{"compound": "argutite (germanium oxide)", "system": "Si–vacancy defect pair (SiGe–VO), charge +1, spin 1/2, about C2v symmetry, nucleus: O with 3 Ge at 1.88 to 1.90 Å, 1.88 Å from the atom with the most spin, mean of 2 alike", "method": "HSE06", "remark": "this charge is never the stable one", "¹⁷O isotropic hyperfine coupling constant [MHz]": -25.1, "¹⁷O anisotropic HFCC A_aniso (A∥ = A_iso + 2A_aniso) [MHz]": -4.04, "CQ(¹⁷O) [MHz]": 8.36, "η": 0.06, "net unpaired spin inside the atomic Voronoi polyhedron [electrons]": 0.026, "spin-up minus spin-down s occupation in the atom's PAW sphere [electrons]": 0.003}
{"compound": "hydroxylated monoclinic ZrO₂(-111) surface (4.5 bridging OH/nm²)", "system": "surface Zr atom (bonded to H and 6 O; 1.3 Å below the adsorbate-free surface's top heavy atom) beside the adsorbed product of the step O-Zr(C5H5)(NMe2)2* → O-ZrH(C5H5)(NMe2)* + MeN=CH2 (earlier: ZrCp(NMe2)3 binds at O-H and loses NMe2 as HNMe2), adsorbed at a surface density of 0.75 × 10¹⁴ per cm²", "method": "HSE06 ΔSCF on r²SCAN+rVV10 geometries", "remark": "its lab check passed, but had no case like this; the product may have lower forms; less sure for a transition metal in a compound", "Zr 3d5/2 binding energy shift relative to the substrate peak [eV]": 0.03}